Formula; Space group; Case; Theory; Remark; Result
3C-SiC; F-43m; interstitial vanadium (V, which isn't a vacancy), in the lowest form on its migration path; PBEsol; "a rival form or path lies close; not checked against measurements"; "minimum eigenvalue of the elastic dipole tensor P(q = +2), electron chemical potential at the VBM (positive for a defect that expands the host) 15.8 eV; middle of the three eigenvalues of the elastic dipole P, charge state q = +2, Fermi level pinned at the VBM, P > 0 for expansion 20.0 eV; maximum eigenvalue of the elastic dipole tensor Pij for q = +2 and EF = E_VBM (positive = expansive) 20.0 eV"
NiSi2 (nickel disilicide); Fm-3m, No. 225; fluorite-type structure, in tension along [110], other stresses relaxed; r²SCAN; past the first instability in r2SCAN; "lowest phonon frequency at 17.5% tensile strain (small-supercell wavevectors, translational modes excluded, negative if imaginary) -2.48 THz; lowest phonon frequency at 20% tensile strain (small-supercell wavevectors, translational modes excluded, negative if imaginary) -4.13 THz"
bare, unpassivated (110) GaAs; -; "N atom (bonded to 2 C and Hf, and to Ga of the surface; one of 2 alike) of intact adsorbed Hf(NMe2)4, coverage 0.74 per nm²"; r²SCAN on r²SCAN+rVV10 geometries; -; "atoms-in-molecules (AIM) charge on N in the ground state -1.29 e; final-state partial charge on N from Bader analysis, including the charge of the core hole -1.22 e; adsorbate's uptake of Bader electrons in response to core ionisation (overstates the charge transfer) 0.27"
rutile germanium(IV) oxide; -; Si_Ge-Va_Ge, charge -2, spin 1, about C1 symmetry, nucleus: Si with 6 O at 1.76 to 1.81 Å, part of the defect, 5.4 Å from the atom with the most spin; HSE06; the isotropic part lacks core polarization; "isotropic part of the ²⁹Si hyperfine tensor 12.4 MHz; b(²⁹Si) (A∥ = a + 2b) -0.42 MHz"
rearranged form of amorphous Al2O3 with F; -; one impact of a neutral 35 eV Ar atom, incident along the normal, on a line that passes 1.32 Å from F 0.7 Å above the top and 1.45 Å from Al 0.5 Å below the top, slab at 0 K, at the moment of the greatest force on the projectile; RPBE on r²SCAN geometries; "not checked against measurements; one trajectory, not a mean; a learned potential made the glass"; potential energy change ΔE_pot from the resting slab and far-off projectile 11.21 eV
monoclinic-phase HfO2(-111) with no adsorbates; -; reaction MoF6 → MoF5* + F* (dissociative adsorption), 1.31 nm² cell; ωB97M-V//r²SCAN+rVV10; not checked against measurements; energy of adsorption before reaction, with negative values for bound states -2.76 eV
Cu adatom on Mo(211); -; -; transition-state theory on r²SCAN+rVV10; "this method missed its lab check on barriers; the slab's magnetism may be an artefact"; "single-path hopping rate in the second most favourable direction at 25 °C 2.5e-07 s⁻¹; single-path hopping rate in the second most favourable direction at 100 °C 0.0017 s⁻¹; single-path hopping rate in the second most favourable direction at 250 °C 39 s⁻¹; single-path hopping rate in the second most favourable direction at 400 °C 10000 s⁻¹"
a single Ag adatom at a B step (with a triangular microfacet) of Ru(0001); -; -; transition-state theory on RPBE with PBEsol's prefactor; the same calculation in r2SCAN+rVV10 missed its lab check on barriers; "Γ_hop per path for step descent at 25 °C 56000 s⁻¹; Γ_hop per path for step descent at 100 °C 1.7e+06 s⁻¹; Γ_hop per path for step descent at 250 °C 7.9e+07 s⁻¹; Γ_hop per path for step descent at 400 °C 6.7e+08 s⁻¹"
non-crystalline In2O3; -; O atom (neighbours In at 2.03 Å (which has 5 O), In at 2.07 Å (6 O), In at 2.17 Å (6 O)), defect-free, quenched sample 7, 1 eV broadening, energy scale calibrated to ZnO's measured peak; r²SCAN with half a core hole; "such values missed their lab check; a learned potential made the glass"; "O K-edge absorption threshold (taken at a cross-section of 0.25 Mb) 531.08 eV; centroid energy of the O K-edge absorption spectrum between 528 and 548 eV 538.41 eV; oxygen K-edge absorption peak energy (1st of 3 peaks) 533.5 eV; O K-edge absorption peak energy (2nd of 3 peaks) 538.4 eV; energy position of peak 3 of 3 in the O K-edge absorption spectrum 540.8 eV"
[TiO(H3PO4)(H2O)4]²⁺ + H3PO4 ⇌ [Ti(H2PO4)(H3PO4)(OH)(H2O)3]²⁺ + H2O in water; -; ligand, in any protonation state: phosphate; PBE0-D3(BJ)/SMD//B3LYP-D4 with 12 explicit outer waters; not checked against measurements, and ωB97M-V/SMD's mean absolute error on binding constants is 2.5 log units; logarithmic equilibrium constant log K at 25 °C 1.6
reaction AlH2(hfac)* → AlH(hfac)* + H* on Cu(111); -; hfac: hexafluoroacetylacetonate; r²SCAN+rVV10//rev-vdW-DF2; "the same calculation in rev-vdW-DF2 missed its lab check; a bond is so stretched that an adsorbate may be little more than its pieces; the saddle is mainly another motion than the bond's breaking"; forward activation barrier from the adsorbed reactant 0.02 eV
Ag(111) (clean surface); -; ordered monolayer of the phosphonic acid C10H6F17O3P (R-PO(OH)2 → RPO3* + H2, R = 1H,1H,2H,2H-perfluorodecyl), 2.32 molecules per nm², 1 per cell; BEEF-vdW on rev-vdW-DF2 geometries; "this kind of calculation missed its lab check; such changes were mostly too negative"; Φ_coated − Φ_uncoated 2.00 eV
hafnon (hafnium(IV) silicate); -; Co_Hf center, net spin 3 μB at charge -2 and 2 μB at charge -3; DD-r²SCAN; the host itself traps this carrier about as well; "(2−/3−) thermodynamic transition level above the valence band edge 8.18 eV; (2−/3−) thermodynamic transition level below the conduction band edge 0.41 eV"
aqueous Si(GeH3)(OH)2-GeH3 + OH⁻ reaction (Si–Ge cleavage, SiGe cluster model); -; 6 further explicit waters, etchant at 1 mol/L, associative path; ωB97M-V/SMD//B3LYP-D4; this method missed its lab check; "G(reactant complex) − G(separated reactants) at 25 °C -24.6 kJ mol⁻¹; ΔG_TS1 referenced to the separate reactants (Si–O bond making and H transfer, T = 25 °C) 33.0 kJ mol⁻¹; G(first intermediate, adduct) − G(separated reactants) at 25 °C -1.1 kJ mol⁻¹; ΔG‡(TS2) with respect to the separated reactants for Si–Ge bond scission at 25 °C 0.3 kJ mol⁻¹; second-intermediate free energy referenced to the free reactants (bond broken, entering group bonded to the centre, 25 °C) -41.0 kJ mol⁻¹; free energy of the third activated complex (H transfer) relative to the sum of the individual reactant free energies at 25 °C -29.7 kJ mol⁻¹"
beta-gallium sesquioxide; C2/m, No. 12; N_O-Va_Ga, on the Ga site with 4 O neighbours at a mean 1.84 Å and the O site with 3 Ga neighbours at a mean 1.87 Å, net spin 1 μB at charge +1 and 2 μB at charge 0, in a metastable form at charge +1; HSE06; "it has rearranged away from the named sites; the same atoms are lower as another defect; one charge is never the lowest (negative U); one vibration describes it poorly; the host also self-traps holes; from an extrapolated curve; such barriers missed their lab check, and real ones can be far lower"; Marcus barrier for hole capture in charge state 0 0.01 eV
Br adsorbed on clean Si(111)-2×2 (adatom and rest-atom structure), 3.9 atoms/nm²; -; 1.53 nm² cell; r²SCAN+rVV10; this method missed its lab check on level shifts; shift of the vacuum level from the unmodified surface, relative to the potential deep in the slab 0.40 eV
3C-gallium monophosphide; -; Nb_Ga center, in its lowest form at each charge; r²SCAN; not checked against measurements; "(+/0) thermodynamic transition level above the valence band edge 0.30 eV; dε(+1/0)/dP, referenced to the VBM -8 meV/GPa; pressure coefficient of the depth of the (+1/0) charge transition level below the conduction band edge -12 meV/GPa"
oxidative addition Ni(CO)3(g) + HF(g) → NiHF(CO)3(g); -; -; ωB97X-D3(BJ); -; "q_Hirshfeld(Ni) in the first reactant -0.04 e; internuclear distance of the reacting F–H bond in the second reactant 0.93 angstrom; second-reactant Mayer bond order for the F–H bond that undergoes reaction 0.97; Hirshfeld charge of the fluorine atom in the second reactant -0.22 e"
hydroxylated m-ZrO2(-111) at a bridging OH coverage of 4.5 nm⁻²; -; "C atom (bonded to H, 2 C and Ru; one of 5 alike) of intact adsorbed RuCpEt(CO)2, coverage 0.75 per nm²"; HSE06 ΔSCF on r²SCAN+rVV10 geometries; its lab check passed, but had no case like this; C 1s BE (vs. E_vac of the adsorbate-free surface, one-point calibration to experiment) 290.41 eV
amorphous indium gallium zinc oxide with an atomic ratio of In:Ga:Zn = 2:1:2; -; "Zn atom (with a share of the trapped electrons; neighbours O at 1.95, 2.00 and 2.24 Å; nearest metal In at 2.56 Å; 4.37 Å from the defect) at interstitial H (charge -1; as a hydroxyl; nearest metals Zn at 2.4 Å, Zn at 2.5 Å, In at 2.7 Å, In at 2.9 Å and In at 3.0 Å)"; LAK on r²SCAN geometries; "such values missed their lab check; a learned potential made the glass; it may ionize in a larger cell; metals trap two of the electrons, and in HSE06 such forms are almost never as stable as charge +1; includes a lasting rearrangement of the glass"; "C_Q(⁶⁷Zn) 21.8 MHz; quadrupole asymmetry parameter η 0.15"
HfZrO4 (hafnium zirconate); Pc, No. 7; Ga_Hf-Ta_Hf, polar orthorhombic phase, Hf and Zr in alternate (001) planes, charge +1, spin 1/2, about C1 symmetry; r²SCAN on HSE06 geometries; a lower, rearranged state exists; "net unpaired spin on all gallium atoms combined -0.01 electrons; net unpaired spin on all hafnium atoms combined -0.01 electrons; net unpaired spin on all oxygen atoms combined 1.03 electrons; net unpaired spin on all tantalum atoms combined 0.00 electrons; net unpaired spin on all zirconium atoms combined -0.02 electrons"
an antiparallel bilayer of MoGe2N4 in AbBcBbA BaAcAaB stacking; -; sites lettered from the bottom, anions in capitals; rev-vdW-DF2; not checked against measurements; "VB edge position relative to E_vac on the upper side -5.654 eV; CBM energy referenced to the top-surface vacuum level -4.748 eV"
reaction [Mn(H2O)6]³⁺ + SO4²⁻ ⇌ [Mn(SO4)(H2O)5]⁺ + H2O in aqueous solution; -; ligand, in any protonation state: sulfate; ωB97M-V/C-PCM//B3LYP-D4 with no outer waters; the same calculation in ωB97M-V/SMD missed its lab check; log10 of the complex formation constant at 25 °C 35.7
amorphous SiO2 with a surface OH density of 4.1 nm⁻²; -; band of the Si-O stretch of O bonded to Hf and Si (one mode per cell) at the reacting site before the step O-H* + O-HfCl3* → (O)2HfCl2* + HCl (earlier: HfCl4 binds at O-H and loses Cl as HCl), 1.5 nm² cell; rev-vdW-DF2; "such values missed their lab check in r2SCAN+rVV10; one small patch, and a learned potential made the glass"; vibrational frequency in the harmonic approximation 1049 cm^-1
gaseous Si(OtBu)2; -; name: bis(tert-butoxo)silicon; binary-encounter-Bethe (BEB) theory on G0W0 levels//ωB97X-D3(BJ); not checked against measurements; "total electron impact ionisation cross-section at 70 eV 29.8 Å²; total electron impact ionisation cross-section at 100 eV 29.0 Å²; total electron impact ionisation cross-section at 200 eV 23.1 Å²; total electron impact ionisation cross-section at 500 eV 13.5 Å²; total electron impact ionisation cross-section at 1000 eV 8.21 Å²"
Al (aluminium); Fm-3m, No. 225; vacancy-mediated Si diffusion, on Al's site, paired with a vacancy of Al; RPBE on r²SCAN geometries; not checked against measurements; "migration barrier in all three dimensions 0.55 eV; peak energy of the highest impurity–vacancy exchange step, measured from the most strongly bound impurity–vacancy pair 0.55 eV; Eb(solute–vacancy), with Eb > 0 for attraction 0.06 eV"
glassy GeSe2; -; one Kr atom, at one cell's bottleneck, in a ring of 10 Ge and 10 Se atoms, centred 2.55 Å from the nearest atom of the undisturbed glass, closest contact Kr to Se 3.10 Å; r²SCAN+rVV10; a learned potential made the glass; "length of the activated jump 6.4 angstrom; greatest start-to-end displacement of an atom of the glass matrix in the activated hop 0.4 angstrom; Em of that single hop from its higher-energy site (coarser settings) 0.79 eV; hopping barrier for that one jump from its deeper minimum, using coarser settings 0.86 eV"
(10-10) slab in vacuum with 6 cation layers cleaved from bulk wurtzite ZnO (space group P6_3mc); -; 2×1 cell, bare, doped with 2 N for O and 1 O vacancy per 34 Å² cell, dopants in the outermost cation layer; one-shot HSE06 on r²SCAN+rVV10 orbitals and geometries; "the same calculation in r2SCAN+rVV10 missed its lab check; unsure, as the film's gap is nearly or fully closed in r2SCAN+rVV10 with the dopants in the middle"; ΔE_seg referenced to the centre of the slab (negative favours segregation) -0.789 eV per N
Ga7AlAs8; F-43m, No. 216; Ru_Ga center, an ordered alloy, on the 4a site with 4 As neighbours at a mean 2.46 Å; r²SCAN with HSE06 band edges; "spin-orbit coupling matters here, and is left out; less sure for a partly filled d or f shell"; "(+/0) thermodynamic transition level above the valence band edge 0.73 eV; (+/0) thermodynamic transition level below the conduction band edge 0.75 eV; (0/−) thermodynamic transition level above the valence band edge 1.32 eV; (0/−) thermodynamic transition level below the conduction band edge 0.16 eV"
amorphous Ga-Zn-O with Ga:Zn = 5:1; -; "O atom (bonded to 2 Ga and 1 Zn; 3.15 Å from the defect) at interstitial H (charge +1; as a hydroxyl; nearest metals Ga at 2.3 Å, Zn at 2.4 Å, Zn at 2.8 Å, Ga at 3.0 Å and Ga at 3.3 Å)"; r²SCAN; "such values missed their lab check; a learned potential made the glass"; "¹⁷O QCC (C_Q) 5.45 MHz; quadrupole asymmetry parameter η 0.67"
amorphous In-Ga-O with In:Ga = 3:1; -; "In atom (bonded to 6 O; 3.52 Å from the defect) at an O vacancy holding one H (charge +1; as H on metal; the missing O was bonded to 4 In; nearest metals In at 2.2 Å, In at 2.4 Å, In at 2.6 Å, In at 2.7 Å and Ga at 2.9 Å)"; r²SCAN; "not checked against measurements; a learned potential made the glass; without the cell's charged background, about 0.2 eV higher per unit of positive charge; with the core hole its sign may differ"; "In 1s BE shift (initial state only) vs. mean In BE of the defect-free film 0.09 eV; In 1s BE shift (initial state only, same atom, defective minus pristine) 0.06 eV"
amorphous Ga-Zn-O with Ga:Zn = 2:1; -; "O atom (neighbours Ga at 1.82 Å (which has 4 O), Zn at 1.87 Å (4 O), Zn at 2.02 Å (4 O); 3.33 Å from the defect) at an O vacancy holding one H (charge -1; as H on metal; the missing O was bonded to 3 Ga; nearest metals Ga at 1.2 Å, Ga at 1.8 Å, Ga at 2.8 Å, Ga at 2.9 Å and Zn at 3.5 Å)"; LAK on r²SCAN geometries; "such values missed their lab check; a learned potential made the glass; metals trap two of the electrons"; "¹⁷O QCC (C_Q) 4.87 MHz; quadrupole asymmetry parameter η 0.59"